First-principles data

| Compound | Symmetry | System | Theory | Remark | Result |
|---|---|---|---|---|---|
| diamond cubic Si | Fd-3m | Ca on Si's site | r²SCAN with HSE06 band edges | a charge may not be stable; not converged with the cell's size; unreliable, as a larger cell changes the relaxation energy greatly | relaxation energy (electron capture at charge +1) 0.14 eV; mean phonon energy (electron capture at charge +1) 36 meV |
| bare Al(111) surface | - | ordered monolayer of the phosphonic acid C12H24F3O3P (R-PO(OH)2 → RPO3H* + ½ H2, R = 12,12,12-trifluorododecyl), 4.84 molecules per square nanometre, with 1 in the computational cell | r²SCAN+rVV10 on rev-vdW-DF2 geometries | this kind of calculation missed its lab check; such changes were mostly too negative; a thicker slab binds a little more weakly | change in work function on coating -0.58 eV |
| Ir(CH₂CHCH₂)₃ on H/Ir(211) at an H precoverage of 5.5 atoms/nm² | - | surface cell area 1.82 nm² | rev-vdW-DF2 | this method missed its lab check on clean surfaces | adsorption energy (negative if bound) -3.62 eV; change in adsorption energy from the clean surface (positive if weaker) 1.90 eV |
| interfacial Ca in the Cu(111)/bcc-Ta(110) coincidence-lattice supercell | - | substitutional Cu site, distance to interface 3.1 Å, area per solute atom 0.78 nm², surface unit cell ratio 14:10, rotation angle 10.2°, Ta strain 3.1% and -2.7% | r2SCAN meta-GGA | not checked against measurements; an idealized interface, with no sites tried inside the Ta | segregation energy from a substitutional site in bulk Cu (negative if bound) -0.45 eV |